Calculated properties

Calculations on P-3m1 SrMg2Sb2(0001) on P4mm PbTiO3(100) with r2SCAN+rVV10 with HSE06 band edges yield a valence offset (film less substrate) of 2.44 eV and a conduction offset (film less substrate) of 0.875 eV.

Calculations on P-4m2 InGaP2(100) [zincblende (110)] on I-42d ZnGeP2(101) with r2SCAN+rVV10 with HSE06 band edges yield a valence offset (film less substrate) of 0.0797 eV and a conduction offset (film less substrate) of -0.00724 eV.